Computed values

| formula | space group | system | method | net spin moment [μ_B/atom] |
|---|---|---|---|---|
| Fe₃NiB₂(110) surface | #42 | 5.4 Å slab | PBEsol | 1.09 |